DFT results

r2SCAN+rVV10 run on glassy GeS2, reaction Ge-S + HF → Ge-F + H-S of one molecule with one Ge-S bond, in the cleavage product of an individual 2.35 Å Ge–S bond chosen for a low-lying transition state, target Ge bearing 2 S, departing S shared by 2 Ge, bridging angle 83° (remark: a learned potential made the glass; the attacked bond doesn't fully break) finished: Bader charge of the attacked Ge = 1.13 e, Bader charge of the leaving S = -0.34 e, Bader charge of the molecule's F = -0.76 e, Bader charge of the transferred H = 0.03 e
r2SCAN+rVV10 run on glassy GeO2, reaction Ge-O + HF → Ge-F + H-O of one molecule with one Ge-O bond, at one 1.76 Å bond picked as typical, with the attacked Ge bonded to O at 1.74, O at 1.76, O at 1.76 and O at 1.77 Å, and the leaving O to 2 Ge at an angle of 126° to the bond, with the molecule beside it, before it reacts (remark: a learned potential made the glass) finished: Bader charge of the attacked Ge = 2.48 e, Bader charge of the leaving O = -1.25 e, Bader charge of the molecule's F = -0.80 e, Bader charge of the transferred H = 0.76 e